[r2SCAN+D3(BJ)] Sn2S3Se (P1): energy relative to the P-1 ordering = 2.015 meV per atom
[WC] K4AuI2Cl (P2/m) (remark: doubtful: it includes the strain energy of another functional's geometry): energy relative to the P-1 ordering = -7.040 meV per atom